{"formula": "Cm2SeF4", "sg": "R-3m, rhombohedral", "xc": "r²SCAN with spin–orbit coupling", "magnetocrystalline anisotropy K [MJ/m³]": -6.95, "magnetocrystalline anisotropy energy [meV per magnetic atom]": -2.4}
{"formula": "FeCoZn", "sg": "I4mm", "xc": "r²SCAN with spin–orbit coupling", "magnetocrystalline anisotropy K [MJ/m³]": -0.44, "magnetocrystalline anisotropy energy [meV per magnetic atom]": -0.050}
{"formula": "Fe6GeSi", "sg": "P4/mmm, tetragonal", "xc": "r²SCAN with spin–orbit coupling", "magnetocrystalline anisotropy K [MJ/m³]": 0.0097, "magnetocrystalline anisotropy energy [meV per magnetic atom]": 0.0010}
{"formula": "IrPd8Pt2", "sg": "C2/m", "xc": "r²SCAN with spin–orbit coupling", "magnetocrystalline anisotropy K [MJ/m³]": 6.33, "magnetocrystalline anisotropy energy [meV per magnetic atom]": 6.5, "anisotropy field [T]": 52, "magnetic hardness parameter κ": 9.29, "upper bound on (BH)_max [kJ/m³]": 18}
{"formula": "CoNi5Ir6", "sg": "Immm, orthorhombic", "xc": "r²SCAN with spin–orbit coupling", "magnetocrystalline anisotropy K [MJ/m³]": 0.70, "magnetocrystalline anisotropy energy [meV per magnetic atom]": 0.16}
{"formula": "Y3Co7Ga2", "sg": "R-3m, rhombohedral", "xc": "r²SCAN with spin–orbit coupling", "magnetocrystalline anisotropy K [MJ/m³]": -0.29, "magnetocrystalline anisotropy energy [meV per magnetic atom]": -0.046}
{"formula": "Fe2Ga", "sg": "Pnma", "xc": "r²SCAN with spin–orbit coupling", "magnetocrystalline anisotropy K [MJ/m³]": 0.69, "magnetocrystalline anisotropy energy [meV per magnetic atom]": 0.080}
{"formula": "Tl2RuBrCl5", "sg": "Fmm2, orthorhombic", "xc": "r²SCAN with spin–orbit coupling", "magnetocrystalline anisotropy K [MJ/m³]": 0.50, "magnetocrystalline anisotropy energy [meV per magnetic atom]": 0.72}
{"formula": "Ag2Cr2AsS6", "sg": "C2/m, monoclinic", "xc": "r²SCAN with spin–orbit coupling", "magnetocrystalline anisotropy K [MJ/m³]": 0.018, "magnetocrystalline anisotropy energy [meV per magnetic atom]": 0.013}
{"formula": "Mn2Pd5Pt", "sg": "Pbam, orthorhombic", "xc": "r²SCAN with spin–orbit coupling", "magnetocrystalline anisotropy K [MJ/m³]": 0.44, "magnetocrystalline anisotropy energy [meV per magnetic atom]": 0.16, "anisotropy field [T]": 1.1, "magnetic hardness parameter κ": 0.77, "upper bound on (BH)_max [kJ/m³]": 184}
{"formula": "Sr2V(BO3)2", "sg": "R-3m, rhombohedral", "xc": "r²SCAN with spin–orbit coupling", "magnetocrystalline anisotropy K [MJ/m³]": 0.016, "magnetocrystalline anisotropy energy [meV per magnetic atom]": 0.013}
{"formula": "V6MoFe5", "sg": "Immm, orthorhombic", "xc": "r²SCAN with spin–orbit coupling", "magnetocrystalline anisotropy K [MJ/m³]": 0.020, "magnetocrystalline anisotropy energy [meV per magnetic atom]": 0.0018}
{"formula": "Cr2Mn", "sg": "Cmcm, orthorhombic", "xc": "r²SCAN with spin–orbit coupling", "magnetocrystalline anisotropy K [MJ/m³]": 0.12, "magnetocrystalline anisotropy energy [meV per magnetic atom]": 0.010}
{"formula": "MnIr5Ga4", "sg": "P4/mmm", "xc": "r²SCAN with spin–orbit coupling", "magnetocrystalline anisotropy K [MJ/m³]": 0.52, "magnetocrystalline anisotropy energy [meV per magnetic atom]": 0.45}
{"formula": "K2Mn2C12O12·2H2O", "sg": "P21/c", "xc": "r²SCAN with spin–orbit coupling", "magnetocrystalline anisotropy K [MJ/m³]": 0.0081, "magnetocrystalline anisotropy energy [meV per magnetic atom]": 0.0094}
{"formula": "Ca3Co2Cu2P4", "sg": "P-3m1, trigonal", "xc": "r²SCAN with spin–orbit coupling", "magnetocrystalline anisotropy K [MJ/m³]": 0.025, "magnetocrystalline anisotropy energy [meV per magnetic atom]": 0.015}
{"formula": "WCo", "sg": "P6_3/mmc, hexagonal", "xc": "r²SCAN with spin–orbit coupling", "magnetocrystalline anisotropy K [MJ/m³]": -1.19, "magnetocrystalline anisotropy energy [meV per magnetic atom]": -0.19}
{"formula": "V5FeRu4", "sg": "P4/mmm, tetragonal", "xc": "r²SCAN with spin–orbit coupling", "magnetocrystalline anisotropy K [MJ/m³]": -0.036, "magnetocrystalline anisotropy energy [meV per magnetic atom]": -0.0049}
{"formula": "Zr2Mn2Si2C", "sg": "C2/m", "xc": "r²SCAN with spin–orbit coupling", "magnetocrystalline anisotropy K [MJ/m³]": 0.60, "magnetocrystalline anisotropy energy [meV per magnetic atom]": 0.18}
{"formula": "Ti2VPd", "sg": "Ama2", "xc": "r²SCAN with spin–orbit coupling", "magnetocrystalline anisotropy K [MJ/m³]": 0.30, "magnetocrystalline anisotropy energy [meV per magnetic atom]": 0.11}
{"formula": "Fe2As3S", "sg": "Pm", "xc": "r²SCAN with spin–orbit coupling", "magnetocrystalline anisotropy K [MJ/m³]": 0.038, "magnetocrystalline anisotropy energy [meV per magnetic atom]": 0.011}
{"formula": "HfCo3Ga2", "sg": "Cmmm, orthorhombic", "xc": "r²SCAN with spin–orbit coupling", "magnetocrystalline anisotropy K [MJ/m³]": 0.20, "magnetocrystalline anisotropy energy [meV per magnetic atom]": 0.032}
{"formula": "TiV2O4", "sg": "Fd-3m, cubic", "xc": "r²SCAN with spin–orbit coupling", "magnetocrystalline anisotropy K [MJ/m³]": 0.058, "magnetocrystalline anisotropy energy [meV per magnetic atom]": 0.014}
{"formula": "Na2MnSe3", "sg": "C2/m, monoclinic", "xc": "r²SCAN with spin–orbit coupling", "magnetocrystalline anisotropy K [MJ/m³]": 0.12, "magnetocrystalline anisotropy energy [meV per magnetic atom]": 0.095}
{"formula": "Na2InMoF8", "sg": "Cmmm, orthorhombic", "xc": "r²SCAN with spin–orbit coupling", "magnetocrystalline anisotropy K [MJ/m³]": 0.61, "magnetocrystalline anisotropy energy [meV per magnetic atom]": 0.64, "anisotropy field [T]": 7.4, "magnetic hardness parameter κ": 4.24, "upper bound on (BH)_max [kJ/m³]": 8}
{"formula": "CaGdAlO4", "sg": "I4mm, tetragonal", "xc": "r²SCAN with spin–orbit coupling", "magnetocrystalline anisotropy K [MJ/m³]": 0.19, "magnetocrystalline anisotropy energy [meV per magnetic atom]": 0.095}
{"formula": "VS2", "sg": "P63mc", "xc": "r²SCAN with spin–orbit coupling", "magnetocrystalline anisotropy K [MJ/m³]": -0.38, "magnetocrystalline anisotropy energy [meV per magnetic atom]": -0.13}
{"formula": "Sr3CrTi2O9", "sg": "C2/m, monoclinic", "xc": "r²SCAN with spin–orbit coupling", "magnetocrystalline anisotropy K [MJ/m³]": 0.0064, "magnetocrystalline anisotropy energy [meV per magnetic atom]": 0.0070}
{"formula": "AlVF6", "sg": "R-3, rhombohedral", "xc": "r²SCAN with spin–orbit coupling", "magnetocrystalline anisotropy K [MJ/m³]": -0.26, "magnetocrystalline anisotropy energy [meV per magnetic atom]": -0.15}
{"formula": "FePtP", "sg": "P4/nmm, tetragonal", "xc": "r²SCAN with spin–orbit coupling", "magnetocrystalline anisotropy K [MJ/m³]": 3.31, "magnetocrystalline anisotropy energy [meV per magnetic atom]": 0.81}
{"formula": "Rb2TcCl6", "sg": "Fm-3m, cubic", "xc": "r²SCAN with spin–orbit coupling", "magnetocrystalline anisotropy K [MJ/m³]": 0.010, "magnetocrystalline anisotropy energy [meV per magnetic atom]": 0.015}
{"formula": "NH4NaMnP2O7·3H2O", "sg": "Cc, monoclinic", "xc": "r²SCAN with spin–orbit coupling", "magnetocrystalline anisotropy K [MJ/m³]": 0.0033, "magnetocrystalline anisotropy energy [meV per magnetic atom]": 0.0046}